tetragonal Ta2NbO6(100) surface (space group P42/mnm, #136), thickness t = 9.9 Å by hybrid DFT (HSE06) => calculated smallest direct gap 0.951 eV
monoclinic Hf2S2SeTe (space group Pm, #6), sheet, 1-layer-thick film by HSEsol => calculated smallest direct gap 0.611 eV
Na2PtS2 (space group Cmc21) by HISS => calculated smallest direct gap 3.411 eV
InNbO3 (space group R-3) by GW (G0W0 from r2SCAN) => calculated smallest direct gap 2.304 eV
monoclinic SrLa2SnO6 (space group P21/c, #14) by hybrid DFT (HSE06) => calculated smallest direct gap 3.456 eV
trigonal K2CuCoH6(11-20) surface (space group P-3m1, #164), thickness t = 5.6 Å by HLE17 => calculated smallest direct gap 2.402 eV
hexagonal Cd3SSe2(10-10) surface (space group P63mc, #186), thickness t = 11.0 Å by HSEsol => calculated smallest direct gap 1.964 eV
Te2SeO7 (space group Pmn21), sheet, 2 layers by DFT (r2SCAN) => calculated smallest direct gap 3.833 eV
zircon-type cerium(IV) orthosilicate by hybrid DFT (HSE06) => calculated smallest direct gap 3.378 eV
rhombohedral barium fluosilicate (space group R-3m, #166) by hybrid DFT (HSE06) => calculated smallest direct gap 10.04 eV
trigonal NaLi2LaP2(11-20) surface (space group P-3m1, #164), thickness t = 6.4 Å by hybrid DFT (HSE06) => calculated smallest direct gap 1.493 eV
monoclinic TlInF3(110) surface (space group C2/m, #12), thickness t = 16.7 Å by hybrid DFT (HSE06) => calculated smallest direct gap 3.431 eV
triclinic HgTl4S2(100) surface (space group P-1, #2), thickness t = 11.6 Å by vdW-DF-C09 => calculated smallest direct gap 1.261 eV
orthorhombic La2SnSe5(100) surface (space group Pbam, #55), thickness t = 4.0 Å by r2SCAN+SOC => calculated smallest direct gap 1.155 eV
MgZn2S2Se (space group Imm2) by HSEsol => calculated smallest direct gap 3.031 eV, hole mass (harmonic mean over directions) 0.477 m_e
orthorhombic KLi2As(010) surface (space group Pmmn, #59), thickness t = 9.9 Å by DFT (r2SCAN) => calculated smallest direct gap 1.262 eV
monoclinic Cu2InAlS2Se2(100) surface (space group C2, #5), thickness t = 8.3 Å by DFT-LDA => calculated smallest direct gap 1.130 eV
rhombohedral In3Al2N4As(11-20) surface (space group R3m, #160), thickness t = 5.3 Å by hybrid DFT (HSE06) => calculated smallest direct gap 1.214 eV
cubic FeSeS (space group P213, #198) by hybrid DFT (HSE06) => calculated smallest direct gap 2.352 eV
tetragonal Cs2PbCl2Br2(100) surface (space group I4/mmm, #139), thickness t = 8.4 Å by DFT (r2SCAN) => calculated smallest direct gap 3.170 eV
trigonal caesium hexafluoroplatinate(IV) (space group P-3m1, #164), (11-20) slab, thickness t = 6.2 Å by TM => calculated smallest direct gap 2.931 eV
monoclinic Pb7S3Se4(110) surface (space group C2/m, #12), thickness t = 8.3 Å by DFT (r2SCAN) => calculated smallest direct gap 1.354 eV
monoclinic Cs2BaCd2Te4 (space group C2/m, #12) by hybrid DFT (HSE06) => calculated smallest direct gap 2.285 eV
rhombohedral YScCSe(11-20) surface (space group R3m, #160), thickness t = 3.6 Å by hybrid DFT (HSE06) => calculated smallest direct gap 1.988 eV